Computed values

crystal  symmetry  case  theory  remark  result
Cl substituting for Al at the (101)[010] symmetric tilt grain boundary in θ-CuAl2  -  one solute atom per 0.92 nm²  PBEsol  not checked against measurements; a lower structure of the clean boundary exists; the solute relaxes over 1 Å off that site  minimum segregation energy over all sites, relative to a substitutional site in bulk CuAl₂ (negative if bound) -1.05 eV
amorphous InGaZnO₄ (a-InGaZnO₄)  -  O atom (neighbours Zn at 2.03 Å (which has 5 O), In at 2.16 Å (5 O), Zn at 2.17 Å (5 O), In at 2.27 Å (5 O); 2.69 Å from the defect) at interstitial H (charge -1; as H on metal; nearest metals In at 1.9 Å, In at 2.0 Å, Zn at 3.3 Å, Zn at 3.3 Å and Ga at 3.3 Å)  r²SCAN  not checked against measurements; a learned potential made the glass; usually not the lowest form at this charge; without the cell's charged background, about 0.2 eV higher per unit of positive charge; with the core hole its sign may differ  O 1s XPS binding energy shift (initial-state approximation) referenced to the mean of all O sites in the defect-free film -0.52 eV; initial-state oxygen 1s core-electron binding energy minus that of the same atom without the defect -0.81 eV
ordered InAs₀.₂₅P₀.₇₅  P4̄3m, cubic  Taᵢ center, atomically ordered alloy  r2SCAN+rVV10  -  Ta–P nearest-neighbour bond length for charge +5 2.41 Å; Ta–P nearest-neighbour bond length for charge +4 2.42 Å; Ta–P nearest-neighbour bond length for charge +3 2.45 Å; Ta–P nearest-neighbour bond length for charge +2 2.41 Å
bare amorphous Al2O3  -  Cl atom (bonded to Al of the surface) of reacted TiCl4 (split into Cl3Ti (on Al and O) and Cl (on Al)), coverage 0.90 per nm²  r2SCAN+rVV10  one small patch, and a learned potential made the glass; other products may be lower  bond length between adsorbate Cl and surface Al 2.22 Å; z coordinate relative to the highest non-hydrogen atom of the slab without adsorbate 0.4 Å